Simulation summary

transition-state theory on r2SCAN+rVV10 gives a single Au adatom at a type-A step edge (square microfacet) of Ag(111) (remark: this method missed its lab check on barriers) a rate constant k(25 °C) per path for descent of the step by hopping of 73000 s⁻¹, a rate constant k(100 °C) per path for descent of the step by hopping of 2.1e+06 s⁻¹, a rate constant k(250 °C) per path for descent of the step by hopping of 9.2e+07 s⁻¹ and a rate constant k(400 °C) per path for descent of the step by hopping of 7.6e+08 s⁻¹.
transition-state theory on r2SCAN+rVV10 predicts that a single Mg adatom at a close-packed step of Pt(100) (remark: this method missed its lab check on barriers; the program warned about an electronic state) has a rate constant k(25 °C) per path for descent of the step by hopping of 0.00099 s⁻¹, a rate constant k(100 °C) per path for descent of the step by hopping of 1.5 s⁻¹, a rate constant k(250 °C) per path for descent of the step by hopping of 5900 s⁻¹ and a rate constant k(400 °C) per path for descent of the step by hopping of 590000 s⁻¹.